DFT results

Within r2SCAN+rVV10, orthorhombic lithium bismuthate (space group Pccn) is found to have a magnetization M of 0.0 μB per atom.